We ran r2SCAN+rVV10 on RbAgO (space group I4/mmm, no. 139) and found that its formation enthalpy is -0.9 eV per atom. When CeNiAl (space group P6̄2m, no. 189) is calculated with r2SCAN meta-GGA, the formation enthalpy is -0.5 eV per atom.